Calculated properties

## YSc4GaN6 (Cm), on the lattice of YSc4InN6
GGA-PBEsol results
remark: doubtful: the gap is so narrow that the bands may be inverted
hole mass (harmonic mean over directions): 0.388 m_e

## ilmenite magnesium metastannate
r²SCAN results
hole mass (harmonic mean over directions): 1.849 m_e

## ZnCdGaSc3O8 (R3m)
r²SCAN+D3(BJ) results
remark: doubtful
hole mass (harmonic mean over directions): 1.673 m_e

## PbCdBr<sub>4</sub>, sheet
GGA-PBE results
hole mass (harmonic mean over directions): 1.123 m_e